Computed values

PBE0@PBE gives a freestanding sheet of Ge2S5Sb2 (180°-twisted bilayer, S-on-S stacking) an electron affinity (EA) of 4.5 eV.